Formula; Space group; Functional; Remark; Result
Hf4NaN5; I4/m; r2SCAN meta-GGA; 100% if the elements aren't told apart; area fraction of the dominant facet family in the Wulff shape 64.1 %
Ni3MnSc2; R-3m; r2SCAN meta-GGA; 54% if the elements aren't told apart; area fraction of the dominant facet family in the Wulff shape 22 %
ordered Mg0.4Hg0.2Zn0.4Se; Cm; r2SCAN+rVV10; -; "area fraction of the dominant facet family in the Wulff shape 34 %; Wulff crystal sphericity 0.905"
SnTb5Te4; I4/m; r2SCAN+rVV10; 91% if the elements aren't told apart; area fraction of the dominant facet family in the Wulff shape 56 %
Sc5C2Cl9; P-1; r2SCAN meta-GGA; with most of the surface rearranged; "area fraction of the dominant facet family in the Wulff shape 28 %; Wulff crystal sphericity 0.82"
Mg2ZnS3; Cc; r2SCAN+rVV10; -; "area fraction of the dominant facet family in the Wulff shape 33 %; Wulff crystal sphericity 0.904"
Ta5W11; Pm; r2SCAN+rVV10; 64% if the elements aren't told apart; area fraction of the dominant facet family in the Wulff shape 21 %
Zr4ScN5; I4/m; r2SCAN meta-GGA; 100% if the elements aren't told apart; area fraction of the dominant facet family in the Wulff shape 67 %
PtV5; C2/m; r2SCAN meta-GGA; 41% if the elements aren't told apart; area fraction of the dominant facet family in the Wulff shape 18 %
ZnTc2Ti3; P-3m1; r2SCAN+rVV10; 43% if the elements aren't told apart; area fraction of the dominant facet family in the Wulff shape 26 %
SnCdAg2Te2Se2; C2; r2SCAN+rVV10; -; "area fraction of the dominant facet family in the Wulff shape 36 %; degree of flatness of the equilibrium particle shape 1.019"
Sc2VTe4; Cm; r2SCAN meta-GGA; -; area fraction of the dominant facet family in the Wulff shape 52 %